Calculations on P on Be's site in wurtzite BeO (P63mc) (charge +1, no free-carrier scattering, 1e20 defects/cm³, averaged over directions) with PBEsol (partly with r2SCAN force constants) + T-matrix and Boltzmann transport (remark: the same calculation in r2SCAN missed its lab check on dopants that give free carriers; the defect's scattering is probably a little low; from a small supercell, whose images affect the defect strongly; rough, as an atom is too loosely held to be harmonic) yield a lattice thermal conductivity at 200 K of 127 W/(m K), a lattice thermal conductivity at 400 K of 106 W/(m K) and a lattice thermal conductivity at 600 K of 82.3 W/(m K).
Calculations on a Cr atom occupying a C lattice site (CrC) in zinc blende silicon carbide (charge +2, 2 unpaired electrons, Cr relaxed off the site, like an interstitial beside a vacancy, no free-carrier scattering, 1e20 defects/cm³) with PBEsol (partly with r2SCAN force constants) + T-matrix and Boltzmann transport (remark: the same calculation in r2SCAN missed its lab check on dopants that give free carriers; the defect's scattering is probably a little low; leaves out scattering by the defect's spin or reorientation; may not be converged in the phonon mesh; from a small supercell, whose images affect the defect strongly; the force constants are rough; sensitive to a small gap between the defect's levels) yield a lattice thermal conductivity at 200 K of 161 W/(m K), a lattice thermal conductivity at 400 K of 105 W/(m K) and a lattice thermal conductivity at 600 K of 80.9 W/(m K).
Calculations on S on O's site in beta-Ga2O3 (C2/m) (threefold (two octahedral Ga neighbors) O site, charge +2, S relaxed off the site, no free-carrier scattering, 1e20 defects/cm³, averaged over directions) with PBEsol (partly with r2SCAN force constants) + T-matrix and Boltzmann transport (remark: the same calculation in r2SCAN missed its lab check on dopants that give free carriers; the defect's scattering is probably a little low) yield a lattice thermal conductivity at 200 K of 20.0 W/(m K), a lattice thermal conductivity at 400 K of 10.2 W/(m K) and a lattice thermal conductivity at 600 K of 7.00 W/(m K).
Calculations on the Cr interstitial (Cr_i) in 2H-aluminum nitride (charge +3, 3 unpaired electrons, no free-carrier scattering, 1e20 defects/cm³, averaged over directions) with PBEsol (partly with r2SCAN force constants) + T-matrix and Boltzmann transport (remark: the same calculation in r2SCAN missed its lab check on dopants that give free carriers; the defect's scattering is probably a little low; leaves out scattering by the defect's spin or reorientation) yield a lattice thermal conductivity at 200 K of 181 W/(m K), a lattice thermal conductivity at 400 K of 98.5 W/(m K) and a lattice thermal conductivity at 600 K of 71.4 W/(m K).
Calculations on the O interstitial (O_i) in wurtzite indium nitride (charge +1, 1 unpaired electron, no free-carrier scattering, 1e20 defects/cm³, averaged over directions) with r2SCAN + T-matrix and Boltzmann transport (remark: this method missed its lab check on dopants that give free carriers; the defect's scattering is probably a little low; leaves out scattering by the defect's spin or reorientation; rough, as an atom is too loosely held to be harmonic) yield a lattice thermal conductivity at 200 K of 76.6 W/(m K), a lattice thermal conductivity at 400 K of 43.8 W/(m K) and a lattice thermal conductivity at 600 K of 31.0 W/(m K).
Calculations on a Ga atom occupying a Sn lattice site (GaSn) in rutile tin dioxide (charge +1, no free-carrier scattering, 1e20 defects/cm³, averaged over directions) with HSE06 (partly with r2SCAN force constants) + T-matrix and Boltzmann transport (remark: the same calculation in r2SCAN missed its lab check on dopants that give free carriers; the defect's scattering is probably a little low) yield a lattice thermal conductivity at 200 K of 45.8 W/(m K), a lattice thermal conductivity at 400 K of 24.6 W/(m K) and a lattice thermal conductivity at 600 K of 17.0 W/(m K).
With r2SCAN + T-matrix and Boltzmann transport, we obtain for the N interstitial (N_i) in α-alumina (No. 167) (charge +3, no free-carrier scattering, 1e20 defects/cm³, averaged over directions) (remark: this method missed its lab check on dopants that give free carriers; the defect's scattering is probably a little low) a lattice thermal conductivity at 200 K of 46.9 W/(m K), a lattice thermal conductivity at 400 K of 21.2 W/(m K) and a lattice thermal conductivity at 600 K of 14.6 W/(m K).
With HSE06 (partly with r2SCAN force constants) + T-matrix and Boltzmann transport, we obtain for Nb on Ge's site in diamond-cubic Ge (Fd-3m) (charge +1, Nb relaxed off the site, like an interstitial beside a vacancy, no free-carrier scattering, 1e20 defects/cm³) (remark: the same calculation in r2SCAN missed its lab check on dopants that give free carriers; rough, as its electronic state depends on the k-points; the force constants are rough) a lattice thermal conductivity at 200 K of 45.4 W/(m K), a lattice thermal conductivity at 400 K of 26.0 W/(m K) and a lattice thermal conductivity at 600 K of 18.8 W/(m K).
With PBEsol (partly with r2SCAN force constants) + T-matrix and Boltzmann transport, we obtain for a Ba atom occupying an In lattice site (BaIn) in bixbyite indium oxide (S6-symmetric In site, charge -1, no free-carrier scattering, 1e20 defects/cm³) (remark: the same calculation in r2SCAN missed its lab check on dopants that give free carriers; the defect's scattering is probably a little low; rough, as an atom is too loosely held to be harmonic) a lattice thermal conductivity at 200 K of 13.5 W/(m K), a lattice thermal conductivity at 400 K of 7.08 W/(m K) and a lattice thermal conductivity at 600 K of 5.04 W/(m K).
Calculations on N on O's site in wurtzite ZnO (P63mc) (neutral, 1 unpaired electron, 1e20 defects/cm³, averaged over directions) with HSE06 (partly with r2SCAN force constants) + T-matrix and Boltzmann transport (remark: the same calculation in r2SCAN missed its lab check; leaves out scattering by the defect's spin or reorientation; the change in the bonds probably reaches beyond the atoms calculated) yield a lattice thermal conductivity at 200 K of 53.0 W/(m K), a lattice thermal conductivity at 400 K of 27.7 W/(m K) and a lattice thermal conductivity at 600 K of 18.2 W/(m K).